a-InGaZnO₄, Zn atom (bonded to 5 O; 3.61 Å from the defect) at interstitial H (charge -1; as H on metal; nearest metals Zn at 1.7 Å, In at 1.9 Å, Zn at 2.4 Å, In at 3.1 Å and Ga at 3.5 Å) by DFT-r2SCAN (remark: such values missed their lab check; a learned potential made the glass; usually not the lowest form at this charge) -> zinc-67 quadrupolar coupling C_Q -16.6 MHz, electric field gradient asymmetry parameter 0.79